First-principles data

An ordered monolayer of the thiol C7H8S (R-SH → RS* + H*, R = benzyl, H* on a surface anion) on bare rutile TiO2(110) (3.49 molecules per nm², 2 per cell) was studied in rev-vdW-DF2 (remark: not checked against measurements; sensitive to the slab's thickness; protons moved, so the layer isn't quite the equation's product), where its energy change per molecule on reaction of the gas with the uncoated surface (negative if energy is released) equals -1.27 eV and its reaction energy per unit area relative to the uncoated surface and gas-phase molecules (negative = favorable) equals -4.4 eV/nm².

a Si vacancy near the interface of SiO2 on Si0.75Ge0.25(001) strained to Si (2.2 Å into the Si0.75Ge0.25 from interface 1, at a site bonded to 1 Ge + 3 Si) was studied in HISS (remark: one site in one model; includes a wider rearrangement of the stack; the carrier is trapped on other atoms nearby; its rebonding leaves an atom further out short of a bond; not converged with the cell's size; the same calculation in HSE06 missed its lab check), where its trap energy ET − EV for the 0/-1 transition, with respect to the Si₀.₇₅Ge₀.₂₅ valence band equals 1.02 eV.

an adsorbed iron cluster of 6 atoms on clean AlN(101̄0) (most favorable adsorption geometry found, cluster unreacted with the surface) was studied in HSE06+D3(BJ)//r2SCAN+rVV10 (remark: the same calculation in r2SCAN+rVV10 missed its lab check; a larger cell may hold a lower, longer shape; the flat form isn't level), where its cluster binding energy per atom vs. separated adatoms on the surface (positive = bound) equals 0.34 eV, its cohesive energy per atom of the adsorbed cluster, including its bonding to the surface, vs. free atoms (positive = bound) equals 2.79 eV and its splitting energy into 4-atom + 2-atom adsorbed clusters equals 0.99 eV.

Within rev-vdW-DF2, SiH2Cl2 adsorbed on Si-terminated tetragonal WSi2(112) precovered with 4.8 CH3 per nm² (1.24 nm² cell) (remark: this method missed its lab check on clean surfaces) is found to have a ΔE_ads (negative for stable adsorption) of -0.26 eV and a change in adsorbate binding energy from the clean surface (positive = weakened, negative = strengthened) of 0.12 eV.